Computed values

We ran the Bethe-Salpeter equation (on r²SCAN's bands) on triclinic KNaSbAsF$_{10}$ [P1] (gap: HSE06) and found that its binding energy of the lowest singlet exciton by the Bethe-Salpeter equation is 1.849 eV, its height of the first bright exciton above the lowest singlet is 0.000 meV, its separation of the lowest singlet from the first that isn't dark is 0.000 meV, its total oscillator strength of the first bright exciton is 0.13 per nm³, its best-polarised oscillator strength of the first bright exciton is 0.4 per nm³ and its height of the lowest singlet exciton above the lowest triplet is 1230.6 meV.
When NaLi6Pb8Cl24 [C2] is calculated with the Bethe-Salpeter equation (on r²SCAN's bands), the binding energy of the lowest singlet exciton by the Bethe-Salpeter equation is 0.586 eV and the height of the lowest singlet exciton above the lowest triplet is 56.6 meV.
When monoclinic AlSeBr$_{7}$ [Pc] is calculated with the Bethe-Salpeter equation (on r²SCAN's bands), the binding energy of the lowest singlet exciton by the Bethe-Salpeter equation is 1.005 eV, the height of the first bright exciton above the lowest singlet is 76 meV, the separation of the lowest singlet from the first that isn't dark is 0.000 meV, the total oscillator strength of the first bright exciton is 0.19 per nm³, the best-polarised oscillator strength of the first bright exciton is 0.6 per nm³ and the height of the lowest singlet exciton above the lowest triplet is 409.6 meV.
When CsGaSe2 [C2/c] (gap: HSE06) is calculated with the Bethe-Salpeter equation (on r²SCAN's bands), the binding energy of the lowest singlet exciton by the Bethe-Salpeter equation is 0.999 eV, the height of the first bright exciton above the lowest singlet is 790 meV, the separation of the lowest singlet from the first that isn't dark is 490 meV, the total oscillator strength of the first bright exciton is 0.80 per nm³, the best-polarised oscillator strength of the first bright exciton is 2.4 per nm³ and the height of the lowest singlet exciton above the lowest triplet is 186.9 meV.